DFT results

Sc3IrGaAl2SnGe (space group Ima2) | PBEsol | energy of formation -0.8 eV/atom
tetragonal La5OsSe4 (space group I4/m, No. 87) | rev-vdW-DF2 (remark: doubtful: it includes the strain energy of another functional's geometry) | energy of formation -1.6 eV/atom
ZnCrSi4O10 (space group P4/ncc) | r2SCAN | energy of formation -2.7 eV/atom
orthorhombic MgInH5 (space group Immm, No. 71) | SevenNet-l3i5 (machine-learned potential) | energy of formation 0.2 eV/atom
tetragonal Pt7GeSi6 (space group P4/mmm, No. 123) | r2SCAN (remark: doubtful: it includes the strain energy of another functional's geometry) | energy of formation -0.1 eV/atom
rhombohedral MgZn3STe3 (space group R3m, No. 160) | PET-OMat-S (machine-learned potential) | energy of formation -0.6 eV/atom
tetragonal FeAlGe (space group P4/nmm, No. 129) | RPA@PBEsol (remark: doubtful: it includes the strain energy of another functional's geometry) | energy of formation -0.2 eV/atom
CoAgInSb (space group Pmn21) | r2SCAN (remark: doubtful: it includes the strain energy of another functional's geometry) | energy of formation 0.1 eV/atom